Computed values

compound & symmetry & system & theory & remark & result \\
\hline
Bi$_{12}$GeO$_{20}$ & I23 & Ge 3d5/2 core-level photoemission & DFT-HSE06 & - & binding energy from the valence band top 28.12 eV \\
EuMgF$_4$ & Cmcm & - & DFT-HSE06 & - & electronic permittivity 2.22; refractive index 1.49; birefringence 0.036; reflectance below the gap 0.039; electronic polarisability 5.56 Å³ per formula unit \\
CaV2O4 & P21/m & - & r2SCAN+U and HSE06 & - & static dielectric constant 12 \\
ZnTiTeO$_6$ & P$\bar{3}$1c & holes & r2SCAN + SOC & The holes are so heavy that they may hop rather than move in bands, which the calculation assumes & highest power factor over relaxation time (300 K) 25 ×10¹⁰ W/(m K² s); highest power factor over relaxation time (600 K) 30 ×10¹⁰ W/(m K² s); highest power factor over relaxation time (900 K) 32 ×10¹⁰ W/(m K² s) \\
Sb$_3$AsS$_6$ & Pmc2$_1$ & - & HSE06 + SOC & - & undoped conductivity over relaxation time (a, 900 K) 0.0034 ×10¹⁸ per Ω m s; undoped conductivity over relaxation time (b, 900 K) 0.00058 ×10¹⁸ per Ω m s; undoped conductivity over relaxation time (c, 900 K) 0.00039 ×10¹⁸ per Ω m s \\
GeTe$_2$ & I$\bar{4}$2d & - & r2SCAN+rVV10 & - & percent change of axes for 1 percent of volume (a) 0.90; percent change of axes for 1 percent of volume (c) -0.81 \\
ZnRhF$_6$ & R$\bar{3}$ & - & DFT-r2SCAN & - & highest phonon frequency 665 cm-1; highest longitudinal phonon frequency at gamma 650 cm-1; mean phonon frequency 284 cm-1; Debye temperature of the mean phonon frequency 545 K; widest phonon gap 35 cm-1; zero point energy 52.9 meV/atom \\
P$_4$ON$_6$ & Pnnm & conduction electrons & HSE06 + SOC & - & Seebeck coefficient at 900 K (doping 1e+18 per cm³) -689 μV/K; Seebeck coefficient at 900 K (doping 1e+19 per cm³) -491 μV/K; Seebeck coefficient at 900 K (doping 1e+20 per cm³) -294 μV/K; Seebeck coefficient at 900 K (doping 1e+21 per cm³) -118 μV/K \\
BaZnBe$_2$(BO$_3$)$_2$F$_2$ & P$\bar{3}$ & - & DFT-r2SCAN & - & electronic permittivity 2.89; ionic permittivity 6.06; refractive index 1.70; birefringence 0.058; reflectance below the gap 0.067; electronic polarisability 13.0 Å³ per formula unit \\
TiF$_4$ & Pnma & - & r2SCAN+rVV10 & - & vibrational free energy (50 K) 58 meV/atom; vibrational free energy (100 K) 55 meV/atom; vibrational free energy (200 K) 42 meV/atom; vibrational free energy (298 K) 21 meV/atom; vibrational free energy (600 K) -82 meV/atom; vibrational free energy (1000 K) -274 meV/atom \\
KPrSiS$_4$ & P2$_1$ & - & r2SCAN+rVV10 and r2SCAN & - & elastic constant (C11) 64.7 GPa; elastic constant (C12) 15.1 GPa; elastic constant (C13) 15.8 GPa; elastic constant (C22) 57.1 GPa; elastic constant (C23) 10.3 GPa; elastic constant (C33) 42.2 GPa \\
KSmP$_2$S$_6$ & P2$_1$ & - & DFT-r2SCAN & - & static dielectric constant 8 \\
WMo$_2$S$_6$ & P3m1 & - & r2SCAN+rVV10 and r2SCAN & - & strongest infrared line 384 cm-1; strongest infrared line's intensity 38.8 km/mol; total infrared intensity 93.5 km/mol; highest polar longitudinal frequency 473 cm-1 \\
LaTe$_3$ & Cmcm & - & HSE06 + SOC & - & undoped carriers of each sign (300 K) 4.2e+21 per cm³; undoped carriers of each sign (600 K) 4.3e+21 per cm³; undoped carriers of each sign (900 K) 4.3e+21 per cm³ \\
CaCuSeF & P4/nmm & - & DFT-HSE06 & - & electronic permittivity 5.19; refractive index 2.28; birefringence 0.320; reflectance below the gap 0.152; electronic polarisability 9.09 Å³ per formula unit \\
PdSeO$_3$ & C2/m & T = 300 K & r2SCAN+rVV10 & - & median speed (heat carriers along the worst direction) 1.3 km/s; median lifetime (heat carriers along the worst direction) 17 ps \\
SrAg(SeO$_3$)$_2$ & C2/c & T = 300 K & DFT-r2SCAN & - & lattice thermal conductivity (a) 1.6 W/(m K); lattice thermal conductivity (b) 2.7 W/(m K); lattice thermal conductivity (c) 2.4 W/(m K) \\
CoSc$_7$Cl$_{12}$ & R$\bar{3}$ & - & HSE06 + SOC & The electrons are so heavy that they may hop rather than move in bands, which the calculation assumes & undoped Seebeck coefficient (600 K) 458 μV/K; undoped Seebeck coefficient (900 K) 327 μV/K \\
CuScTe2 & R3m & at 300 K & r2SCAN+rVV10 & - & lattice thermal conductivity 4.8 W/(m K); isotopically pure lattice thermal conductivity 4.8 W/(m K); lattice thermal conductivity in 100 nm grains 2.9 W/(m K); lattice thermal diffusivity 3.1 mm²/s; isochoric heat capacity 1.53 MJ/(m³ K); heat capacity weighted anharmonic linewidth percent of frequency 2.0 \\
Al$_2$BiTe$_4$ & #126 & - & r2SCAN+rVV10 & - & highest mode slope 5.8 cm-1/GPa; highest mode Gruneisen parameter 0.33; least Gruneisen parameter of modes from 50 cm-1 -0.1; bulk modulus 21 GPa \\
Ca$_2$AgScTe$_4$ & P2/m & holes & r2SCAN + SOC & The undoped crystal's own electrons and holes change the coefficient by 10 μV/K or more up to 10¹⁹ per cm³ at 600 K and up to 10²⁰ at 900 K, and the second set's often at heavier doping and lower temperature too. Those values, of which some even have their sign reversed, hang on the gap, and on giving electrons and holes the same relaxation time. r2SCAN usually makes a gap too narrow. HSE06 gives these bands a gap of 0.77 eV & Seebeck coefficient at 900 K (doping 1e+18 per cm³) -27 μV/K; Seebeck coefficient at 900 K (doping 1e+19 per cm³) 64 μV/K; Seebeck coefficient at 900 K (doping 1e+20 per cm³) 205 μV/K; Seebeck coefficient at 900 K (doping 1e+21 per cm³) 100 μV/K \\
Na2Mn(SO4)2·4H2O & P21/c & - & r2SCAN+U & - & rms displacement along one axis at 298 K (Na) 0.132 Å; rms displacement along one axis at 298 K (Mn) 0.109 Å; rms displacement along one axis at 298 K (H) 0.179 Å; rms displacement along one axis at 298 K (S) 0.101 Å; rms displacement along one axis at 298 K (O) 0.132 Å \\
SnN$_2$S$_2$ & C2/m & conduction electrons & r2SCAN + SOC & - & Seebeck coefficient at 300 K (doping 1e+18 per cm³) -598 μV/K; Seebeck coefficient at 300 K (doping 1e+19 per cm³) -400 μV/K; Seebeck coefficient at 300 K (doping 1e+20 per cm³) -204 μV/K; Seebeck coefficient at 300 K (doping 1e+21 per cm³) -42 μV/K \\
BaMgZnS3 & Cmcm & at 300 K & DFT-r2SCAN & - & lattice thermal conductivity (a) 2.6 W/(m K); lattice thermal conductivity (b) 1.7 W/(m K); lattice thermal conductivity (c) 1.3 W/(m K) \\
Ag$_3$PdF$_7$ & Cm & - & DFT-r2SCAN & - & static dielectric constant 11 \\
Ni(VO)$_2$(PO$_4$)$_2$ & P2$_1$/c & - & DFT-HSE06 & - & electronic permittivity 3.66; refractive index 1.91; birefringence 0.159; reflectance below the gap 0.098; electronic polarisability 18.9 Å³ per formula unit \\
BaLa2Se4 & I-42d & at 300 K & r2SCAN+rVV10 & - & median free path (heat carriers) 13 nm; median speed (heat carriers) 2.0 km/s; median lifetime (heat carriers) 6.0 ps \\
SrB$_5$O$_7$F$_3$ & Cmc2$_1$ & - & DFT-HSE06 & - & electronic permittivity 2.27; refractive index 1.51; birefringence 0.098; reflectance below the gap 0.041; electronic polarisability 12.5 Å³ per formula unit \\
CdGeAsP & Cc & - & DFT-r2SCAN & - & elastic constant (C11) 120 GPa; elastic constant (C12) 32.1 GPa; elastic constant (C13) 53.2 GPa; elastic constant (C22) 120 GPa; elastic constant (C23) 53.5 GPa; elastic constant (C33) 90.1 GPa \\
ScHfN$_2$ & P4/mmm & - & DFT-r2SCAN & - & resistivity rise at 300 K 0.47 % per K; resistivity at 77 K 0.78 μΩ cm; resistivity of 8nm wire along best of three axes at 300 K 19 μΩ cm; current weighted mean free path at 300 K 11 nm; Drude lifetime at 300 K 10 fs; electronic thermal conductivity by Wiedemann Franz at 300 K 73 W/(m K) \\
AlVO$_4$ & C2/m & - & DFT-HSE06 & - & electronic permittivity 4.34; refractive index 2.08; birefringence 0.234; reflectance below the gap 0.123; electronic polarisability 8.01 Å³ per formula unit \\
NiAs-type CrSe & P6$_3$/mmc & - & DFT-r2SCAN & - & rms displacement along one axis at 0 K (Cr) 0.049 Å; rms displacement along one axis at 0 K (Se) 0.044 Å \\